Computed values

Formula, Symmetry, Case, Theory, Result
SnSi2Te6, #15, "temperature: 600, bands: hse06, carriers: holes, doping: 19", "AMSET without the carriers' screening of phonons (r2SCAN's bands fitted to HSE06's, without spin-orbit coupling)", Seebeck coefficient with 10¹⁹ holes per cm³ at 600 K by AMSET 388 μV/K; peak power factor with holes at 600 K by AMSET 6.2 μW/(cm K²); peak power factor with holes at 600 K by AMSET along the best axis 8.9 μW/(cm K²); ratio of the best axis's peak power factor with holes at 600 K by AMSET to the worst axis's at that doping 1.8; peak figure of merit with holes at 600 K for an assumed lattice 0.32
chalcopyrite zinc silicon arsenide, #122, "temperature: 600, bands: hse06, carriers: holes, doping: 19", "AMSET without the carriers' screening of phonons (r2SCAN's bands fitted to HSE06's, without spin-orbit coupling)", Seebeck coefficient with 10¹⁹ holes per cm³ at 600 K by AMSET 401 μV/K
CdInSbTe, #29, "temperature: 600, bands: hse06, carriers: holes, doping: 19", "AMSET without the carriers' screening of phonons (r2SCAN's bands fitted to HSE06's, with spin-orbit coupling)", Seebeck coefficient with 10¹⁹ holes per cm³ at 600 K by AMSET 359 μV/K; peak power factor with holes at 600 K by AMSET 14.2 μW/(cm K²); peak power factor with holes at 600 K by AMSET along the best axis 16.4 μW/(cm K²); ratio of the best axis's peak power factor with holes at 600 K by AMSET to the worst axis's at that doping 1.3; peak figure of merit with holes at 600 K for an assumed lattice 0.59
tetradymite (Bi2Te2S), #166, -, "AMSET without the carriers' screening of phonons (r2SCAN's bands fitted to HSE06's, with spin-orbit coupling)", Seebeck coefficient with 10¹⁹ holes per cm³ at 600 K by AMSET 170 μV/K; rate at which polar phonons scatter holes in the pure crystal at 600 K 133.4 per ps; conductivity with 10¹⁹ holes per cm³ at 600 K by AMSET 58 S/cm
CuBSeS, #9, "temperature: 600, bands: hse06, carriers: holes, doping: 19", "AMSET without the carriers' screening of phonons (r2SCAN's bands fitted to HSE06's, with spin-orbit coupling)", Seebeck coefficient with 10¹⁹ holes per cm³ at 600 K by AMSET 333 μV/K; peak power factor with holes at 600 K by AMSET 15.5 μW/(cm K²); peak power factor with holes at 600 K by AMSET along the best axis 29.2 μW/(cm K²); ratio of the best axis's peak power factor with holes at 600 K by AMSET to the worst axis's at that doping 6.7; peak figure of merit with holes at 600 K for an assumed lattice 0.66
CaIn2P2, #194, "temperature: 600, bands: hse06, carriers: holes, doping: 19", "AMSET without the carriers' screening of phonons (r2SCAN's bands fitted to HSE06's, with spin-orbit coupling)", Seebeck coefficient with 10¹⁹ holes per cm³ at 600 K by AMSET 257 μV/K; peak power factor with holes at 600 K by AMSET 9.5 μW/(cm K²); peak power factor with holes at 600 K by AMSET along the best axis 19.8 μW/(cm K²); ratio of the best axis's peak power factor with holes at 600 K by AMSET to the worst axis's at that doping 4.5; peak figure of merit with holes at 600 K for an assumed lattice 0.42
AlSe, P63/mmc, "temperature: 600, bands: hse06, carriers: holes, doping: 19", "AMSET without the carriers' screening of phonons (r2SCAN's bands fitted to HSE06's, with spin-orbit coupling)", Seebeck coefficient with 10¹⁹ holes per cm³ at 600 K by AMSET 396 μV/K; peak power factor with holes at 600 K by AMSET 7.6 μW/(cm K²); peak power factor with holes at 600 K by AMSET along the best axis 16.0 μW/(cm K²); ratio of the best axis's peak power factor with holes at 600 K by AMSET to the worst axis's at that doping 4.9; peak figure of merit with holes at 600 K for an assumed lattice 0.39
2H-SnS2, P-3m1, "temperature: 600, bands: hse06, carriers: holes, doping: 19", "AMSET without the carriers' screening of phonons (r2SCAN's bands fitted to HSE06's, with spin-orbit coupling)", Seebeck coefficient with 10¹⁹ holes per cm³ at 600 K by AMSET 614 μV/K; peak power factor with holes at 600 K by AMSET 21.5 μW/(cm K²); peak power factor with holes at 600 K by AMSET along the best axis 24.3 μW/(cm K²); ratio of the best axis's peak power factor with holes at 600 K by AMSET to the worst axis's at that doping 1.4; peak figure of merit with holes at 600 K for an assumed lattice 0.88
pyrite-type CdSe2, #205, "temperature: 600, bands: hse06, carriers: holes, doping: 19", "AMSET without the carriers' screening of phonons (r2SCAN's bands fitted to HSE06's, with spin-orbit coupling)", Seebeck coefficient with 10¹⁹ holes per cm³ at 600 K by AMSET 430 μV/K; peak power factor with holes at 600 K by AMSET 21.0 μW/(cm K²); peak power factor with holes at 600 K by AMSET along the best axis 21.0 μW/(cm K²); ratio of the best axis's peak power factor with holes at 600 K by AMSET to the worst axis's at that doping 1.0; peak figure of merit with holes at 600 K for an assumed lattice 0.75
Ga4Se3S, P63mc, -, "AMSET without the carriers' screening of phonons (r2SCAN's bands fitted to HSE06's, with spin-orbit coupling)", Seebeck coefficient with 10¹⁹ holes per cm³ at 600 K by AMSET 354 μV/K; rate at which polar phonons scatter holes in the pure crystal at 600 K 110.2 per ps
Bi2Sb2Te3Se3, #160, -, "AMSET without the carriers' screening of phonons (r2SCAN's bands fitted to HSE06's, with spin-orbit coupling)", Seebeck coefficient with 10¹⁹ holes per cm³ at 600 K by AMSET 289 μV/K; rate at which polar phonons scatter holes in the pure crystal at 600 K 86.3 per ps
BaPb3Te4, #166, "temperature: 600, bands: hse06, carriers: holes, doping: 19", "AMSET without the carriers' screening of phonons (r2SCAN's bands fitted to HSE06's, with spin-orbit coupling)", Seebeck coefficient with 10¹⁹ holes per cm³ at 600 K by AMSET 411 μV/K; peak power factor with holes at 600 K by AMSET 9.2 μW/(cm K²); peak power factor with holes at 600 K by AMSET along the best axis 10.5 μW/(cm K²); ratio of the best axis's peak power factor with holes at 600 K by AMSET to the worst axis's at that doping 1.5; peak figure of merit with holes at 600 K for an assumed lattice 0.44
Ag2HgSnTeS3, #1, "temperature: 600, bands: hse06, carriers: holes, doping: 19", "AMSET without the carriers' screening of phonons (r2SCAN's bands fitted to HSE06's, with spin-orbit coupling)", Seebeck coefficient with 10¹⁹ holes per cm³ at 600 K by AMSET 449 μV/K; peak power factor with holes at 600 K by AMSET 8.2 μW/(cm K²); peak power factor with holes at 600 K by AMSET along the best axis 9.4 μW/(cm K²); ratio of the best axis's peak power factor with holes at 600 K by AMSET to the worst axis's at that doping 1.4; peak figure of merit with holes at 600 K for an assumed lattice 0.38
α-germanium selenide, #62, "temperature: 600, bands: hse06, carriers: holes, doping: 19", "AMSET without the carriers' screening of phonons (r2SCAN's bands fitted to HSE06's, with spin-orbit coupling)", Seebeck coefficient with 10¹⁹ holes per cm³ at 600 K by AMSET 337 μV/K; peak power factor with holes at 600 K by AMSET 17.3 μW/(cm K²); peak power factor with holes at 600 K by AMSET along the best axis 26.6 μW/(cm K²); ratio of the best axis's peak power factor with holes at 600 K by AMSET to the worst axis's at that doping 4.9; peak figure of merit with holes at 600 K for an assumed lattice 0.70